First-principles data

| Formula | Case | Method | Remark | Mean static relative permittivity at constant strain | Smallest principal static relative permittivity, strain-clamped | Intermediate principal static κ at fixed strain | Largest eigenvalue of the static dielectric tensor at fixed strain |
|---|---|---|---|---|---|---|---|
| tetragonal (P42/nmc) ZrO2 with Pr on 6.25% of the cation sites and compensating vacancies on 1.56% of the O sites | stress-free, one quasi-random Zr30Pr2O63 cell | HSE06 | the same calculation in r2SCAN+rVV10 missed its lab check | 61.8 | 20.7 | 61.6 | 103.1 |
| tetragonal (P42/nmc) ZrO2 with Ce on 6.25% of the cation sites, the dopants occupying adjacent cation planes in turn, normal to the c axis of the polar phase | no applied stress or strain, modeled with a Zr30Ce2O64 cell | r2SCAN+rVV10 | this method missed its lab check | 47.7 | 19.4 | 60.6 | 63.0 |